| Compound | Space group | Functional | Result |
|---|---|---|---|
| orthorhombic Ca₂IrPdP₂ | Pmc2₁, no. 26 | DFT-r2SCAN | absorption of a small sphere in water (400 to 700 nm) 15 μm²/μm³; absorption of a small sphere in water (700 to 1350 nm) 3.9 μm²/μm³ |
| rhombohedral BaIrCuZn | R3m, no. 160 | DFT-r2SCAN | electrons per atom (filled shells, Zn 3d) 10; band centre from the Fermi level (filled shells, Zn 3d) -7.22 eV |
| Fr4AlSbCl12 | P4/mmm | r2SCAN+rVV10 | theoretical band gap with spin-orbit coupling 0.98 eV |
| orthorhombic TaVNi | Imma, no. 74 | DFT-r2SCAN | reflectance (450 nm) 55 %; reflectance (550 nm) 58 %; reflectance (633 nm) 59 %; reflectance (650 nm) 59 % |